Computed values

Crystal & Space group & Functional & Lattice vibrational free energy at 50 K [meV/atom] & Lattice vibrational free energy at 100 K [meV/atom] & Lattice vibrational free energy at 200 K [meV/atom] & Lattice vibrational free energy at 298 K [meV/atom] & Lattice vibrational free energy at 600 K [meV/atom] & Lattice vibrational free energy at 1000 K [meV/atom] \\
\hline
ordered Mg$_{0.5}$Zn$_{0.5}$Se & Pnma & r2SCAN+rVV10 & 30 & 25 & 3 & -29 & -172 & -420 \\